{"formula": "amorphous InGaZnO4 of low density (5.53 g/cm³)", "case": "O atom (bonded to 1 In, 1 Ga and 1 Zn; 2.75 Å from the defect) at an O vacancy holding two H (charge +2; as one H on metal and a hydroxyl; the missing O was bonded to 2 In and 1 Zn; nearest metals In at 2.1 Å, In at 2.1 Å, Zn at 2.6 Å, Zn at 3.6 Å and Zn at 3.6 Å)", "xc": "HSE06 on r²SCAN geometries", "remark": "such values missed their lab check; a learned potential made the glass", "C_Q(¹⁷O) [MHz]": 5.60}